Calculated properties

The reaction O-H* + Mo(PhEt)2 → O-Mo(PhEt)(PhEt·H)* (Mo(PhEt)2 = bis(ethylbenzene)molybdenum) at a full inhibitor layer of (dimethylamino)trimethylsilane (bound by SiMe3(NMe2) + H* → SiC3H9* + C2H7N; 2.8 per nm²), less one molecule per cell, on amorphous SiO2 surface with an OH density of 4.1 nm⁻² (1.45 nm² supercell, gas pressure 10 Pa) was studied in transition-state theory on rev-vdW-DF2//r2SCAN+rVV10 (remark: not checked against measurements; a spectator ligand has slipped on or left its metal; from a constrained structure, not a true saddle; one patch of a glass that a learned potential made; the slab has a lower form; with estimated vibrations), where its log10 of net reaction events per site per second at 150 °C, disregarding competing reactions equals -23.6, its log10 of net reaction events per site per second at 250 °C, disregarding competing reactions equals -19.5 and its log10 of net reaction events per site per second at 350 °C, disregarding competing reactions equals -17.6.